Computed values

RbNiO6I [P312], at 3 GPa / hybrid DFT (HSE06) / relative volume change -4.939 %